Computed values

Formula	Symmetry	System	Functional	Calculated smallest direct gap [eV]
CdHgZn2S4	Cm	at 1.5 GPa	PBE0@PBE	2.595